PBEsol gives neutral tin on the indium site in rhombohedral InNi₃S₂Sn in R3̄m (relative to the pure elements, supercell of 28 atoms) a defect formation energy of 0.19 eV.

vdW-DF2 predicts that magnesium on the scandium site in tetragonal Cl₅Cs₂Sc in P4/mmm (site fraction 1/4) (remark: doubtful: the moment doesn't fit the electron count, so bands are partly filled on this k-mesh) has a net spin moment of the cell of 0.855 μB and a largest spin moment on one atom of 0.178 μB.